Simulation summary

amorphous InGaZnO4, O atom (bonded to 1 Ga and 2 Zn; to 1 Ga and 3 Zn without the defect; 3.80 Å from the defect) at interstitial H (charge -1; as a hydroxyl; nearest metals Zn at 2.2 Å, Ga at 2.4 Å, Ga at 2.6 Å, In at 2.7 Å and Ga at 3.1 Å); LAK on r2SCAN geometries (remark: such values missed their lab check; a learned potential made the glass; the structure isn't a minimum in HSE06; metals trap two of the electrons, and in HSE06 such forms are almost never as stable as charge +1; includes a lasting rearrangement of the glass); quadrupole coupling C_Q of ¹⁷O: 3.86 MHz